| Crystal | Symmetry | System | Functional | Result |
|---|---|---|---|---|
| TiSiC2 | P63mc | -3% biaxial strain in the (0001) plane, other dimensions held | PET-MAD-S 1.6 (machine-learned potential) | lowest optical phonon frequency at Γ (imaginary shown as negative) 118.8 cm^-1 |
| bismuth gallium oxide (BiGaO3) | I4/mcm, no. 140 | - | DFT (PBE) | lowest optical phonon frequency at Γ (imaginary shown as negative) -190.6 cm^-1; mean high-frequency relative permittivity 7.754; static refractive index n(0) averaged over directions 2.784 |
| Zr2HfCN2 | I4/mmm | - | SevenNet-l3i5 (machine-learned potential) | lowest optical phonon frequency at Γ (imaginary shown as negative) 133.6 cm^-1 |
| Sn2Cd2Se3Te | Pmmm, no. 47 | - | PET-OMat-S (machine-learned potential) | lowest optical phonon frequency at Γ (imaginary shown as negative) -38.39 cm^-1 |